Task: estimate the DD-PBE0 + transition-state theory with r2SCAN prefactors result for a-In-Ga-Sn-O (In:Ga:Sn = 4:1:1) containing an H_i defect (155-atom cell, configuration 5) (remark: a learned potential made the glass; the activation energy is too high, to judge by measurements on In-Ga-Zn oxides).
Answer: activation energy for defect diffusion (charge +1, 100–400 °C) 1.43 eV and log10 of the diffusion pre-exponential factor D0 in cm²/s, charge state +1, 100 to 400 °C -1.1

Task: estimate the DD-PBE0 + transition-state theory with r2SCAN prefactors result for a-In-W-Zn-O (In:W:Zn = 3:1:2) containing an H_i defect (averaged across samples) (remark: a learned potential made the glass; the activation energy is too high, to judge by measurements on In-Ga-Zn oxides).
Answer: activation energy for defect diffusion (charge +1, 100–400 °C) 1.18 eV

Task: estimate the HSE06 + transition-state theory with r2SCAN prefactors result for H_i in a-In-Si-O (In:Si = 14:1) (152-atom cell, configuration 5) (remark: a learned potential made the glass; the activation energy is too high, to judge by measurements on In-Ga-Zn oxides).
Answer: activation energy for defect diffusion (charge +1, 100–400 °C) 1.31 eV and log10 of the diffusion pre-exponential factor D0 in cm²/s, charge state +1, 100 to 400 °C -1.7